Within r²SCAN, the (10-11) surface of Sc2MoTc3 (space group P63/mmc) is found to have a surface energy of 2.4 J/m2.